ScAs (Fm-3m), at 16 GPa
functional: DFT-LDA
density of states N(E) averaged over approximately EF ± 0.2 eV: 0.130 states/eV per atom

HfZrO4 (Cmmm), at 12 GPa
functional: GGA-PBEsol
calculated E_gap: 3.80 eV

monoclinic IrPtNi6Si8 (Pm)
functional: GGA-PBEsol
average distance from the Ir site to its 10 nearest neighbors: 2.541 Å

tetragonal CdRhGe3 (I4mm)
functional: LAK
remark: doubtful: it includes the strain energy of another functional's geometry
enthalpy of formation: 0.03 eV per atom